DFT results

According to DFT-r2SCAN, a (110)-oriented film of RhMnTiGe (thickness: approx. 13 Å) has a largest local magnetic moment (spin contribution) of 4.243 μ_B.

According to DFT-HSE06, the (110) surface of BaVS3 (C2221) (17.2 Å film) has a largest local magnetic moment (spin contribution) of 1.028 μ_B.

According to vdW-DF2, the neutral Sr self-interstitial in SrLi2Se2 (P-3m1) (30 atoms per supercell) has a largest local magnetic moment (spin contribution) of 0.000 μ_B.

According to r²SCAN+rVV10, MnCuNaSe2 (Cm) has a largest local magnetic moment (spin contribution) of 4.264 μ_B.

At the r²SCAN+rVV10 level, a 2D form of Co2TeO3Cl2 (P2_1/m) (2 monolayers) shows a largest local magnetic moment (spin contribution) of 2.588 μ_B.

According to vdW-DF, InFeB2O6 (R-3) (remark: not the ground state) has a largest local magnetic moment (spin contribution) of 4.095 μ_B.

At the DFT-r2SCAN level, the (0 0 1) surface of VIn2O5 (Cmcm) (15.4-Å-thick slab) shows a largest local magnetic moment (spin contribution) of 0.873 μ_B.

According to HISS, Ruddlesden–Popper Cr3Sr4O10 (remark: not the ground state) has a largest local magnetic moment (spin contribution) of 1.775 μ_B.

At the SCAN+rVV10 level, the (10-10) surface of PrBa2SbO6 (R-3) (3.5-Å-thick slab) shows a largest local magnetic moment (spin contribution) of 1.528 μ_B.

According to mTASK, a Se substitutional on Cl (2-fold site) in tetragonal perovskite cesium strontium chloride (sublattice concentration 1/18) (remark: doubtful: differences from other cells or methods may come from unequal k-meshes, smearings or other settings) has a largest local magnetic moment (spin contribution) of 0.555 μ_B.

According to PBEsol+SOC, the (110) surface of EuHg (Pm-3m) (5.4 Å film) has a largest local magnetic moment (spin contribution) of 6.611 μ_B and a largest magnitude of the atomic orbital moment μL of 0.229 μ_B.

At the WC level, kieserite-type H2NiSeO5 shows a largest local magnetic moment (spin contribution) of 1.618 μ_B.

According to Hartree-Fock, a Sr substitutional on K in CuAuK4As2 (C2/m) (sublattice concentration 1/16) has a largest local magnetic moment (spin contribution) of 0.036 μ_B.

According to DFT-r2SCAN, NiTe2V2O10 (P-1) has a largest local magnetic moment (spin contribution) of 1.638 μ_B.

At the HISS level, HNiOCl (R3m) shows a largest local magnetic moment (spin contribution) of 1.739 μ_B.

At the HISS level, CeRuAsO (P4/nmm) shows a largest local magnetic moment (spin contribution) of 0.902 μ_B.